crystal & symmetry & system & experiment & method & remark & result \\
\hline
Fe$_2$Co$_2$PtNi & P4mm & +2.4% biaxial strain in the (001) plane & - & PBE & - & a 2.938 angstrom; lattice constant c 8.547 angstrom; crystallographic density D$_x$ 10.88 g/cm³; mean NN distance 2.472 angstrom; shortest Fe–X distance (X in the first shell) 2.412 angstrom; distance from Fe to its farthest first-shell neighbor 2.508 angstrom \\
PdNi$_2$ & Immm & spins alternating (010) planes & - & PBEsol & - & maximum spin magnetic moment on a single atom 0.004 μ_B \\
Fe & Fm$\bar{3}$m & - & Fe (α, Im-3m): bulk modulus = 170 GPa & revPBE & doubtful & K$_0$ 283 GPa \\
WMo & Cmme & - & - & LDA & - & cell volume per atom 15.2 Å3/atom \\
Ni & Fm$\bar{3}$m & no spin & - & r2SCAN & doubtful: the average over energy may be far from the value at the Fermi level itself, and can even change the other way & D(E) averaged from about 0.4 eV below to about 0.4 eV above E$_F$ 2.051 states/eV per atom \\
Fe$_3$Co$_4$Pt$_5$ & Pmmm & - & - & LDA & - & net spin moment 1.45 μB/atom \\
CuPbAl$_2$S$_5$ & P3m1 & - & - & rev-vdW-DF2 & - & D(E) averaged from about 0.2 eV below to about 0.2 eV above E$_F$ 0.490 states/eV per atom \\
La$_2$Mn$_3$AuSi$_4$ & P$\bar{4}$m2 & - & - & PBEsol & - & net spin moment 0.63 μB/atom \\